DFT results

[r2SCAN+rVV10] monoclinic Au₃Ag₂ in C2/m, monoclinic, +2.4% biaxial (001) strain at constant perpendicular cell length: computed energy gap = 0.0 eV
[r2SCAN] hcp elemental magnesium: 300 K lattice-scattering resistivity in the basal plane = 4.306 μΩ-cm, ρc (phonon-limited, 300 K) = 3.809 μΩ-cm, EPC constant λ = 0.228, electronic MFP λe (T = 300 K) = 26.75 nm [measured: resistivity 4.55 μΩ cm (single crystal, in the basal plane, 298 K), resistivity 3.94 μΩ cm (single crystal, along c, 300 K), electron–phonon coupling constant 0.35 (empirical, from tunnelling, Tc and specific heat)]
[rev-vdW-DF2] rhombohedral Sn₂Si₃Ge₅ in R3m, rhombohedral: volume = 25 Å3/atom
[PET-OMAD-S (machine-learned potential)] trigonal Zn₄SSe₃ in P3m1, trigonal: volume = 22 Å3/atom
[r2SCAN+D4] orthorhombic MgCd₃F₈ in Immm, orthorhombic (remark: without LO-TO splitting): highest Γ-point phonon frequency = 494 1/cm
[PBEsol] HfNbMo in Imma: bulk resistivity at room temperature = 20 μΩ-cm
[AM05] cubic Ba₃GeO in Pm-3m, cubic: volume = 30 Å3/atom
[r2SCAN+D3(BJ)] Li2MgI4 in Cmmm: volume = 30 Å3/atom
[PBEsol] LaPdSb in F-43m: bulk modulus = 88 GPa
[r2SCAN] zincblende beryllium monosulfide in F-43m, cubic, (001) in-plane biaxial strain of +1.5%: computed Eg (direct) = 6.161 eV
[PBEsol] cubic La₄C₃ in I-43d, cubic: lowest Γ-point phonon frequency excluding acoustic modes (imaginary reported as negative) = -114.0 1/cm
[LDA] tetragonal FePdCu₂ in P4mm, tetragonal, -1% axial strain in the [100] direction: magnetic moment per atom = 0.7 μ_B/atom
[PBEsol] orthorhombic platinum monoboride in Cmcm, orthorhombic, in the NiB lattice (remark: without LO-TO splitting): highest Γ-point phonon frequency = 921 1/cm
[PBEsol] Pt5Cu in Cmmm: lowest Γ-point phonon frequency excluding acoustic modes (imaginary reported as negative) = 99.10 1/cm
[PBEsol] hexagonal La₂YLuO₆ in P-6m2, hexagonal: transverse sound velocity vt of the polycrystalline aggregate = 2.675 km s⁻¹, θD^el = 330.0 K
[r2SCAN+rVV10] paramontroseite vanadium(IV) oxide, (010) in-plane biaxial strain of -1.2%: magnetic moment per atom = 0.3 μ_B/atom